r2SCAN run on YScIrZn, (110)-oriented film, about 10 Å thick, with zirconium in place of the outermost scandium finished: density of states within about 0.2 eV of the Fermi level = 0.700 states/eV per atom
r2SCAN run on Pt2Au3Ag2 (space group C2/m, monoclinic) finished: density of states within about 0.2 eV of the Fermi level = 0.388 states/eV per atom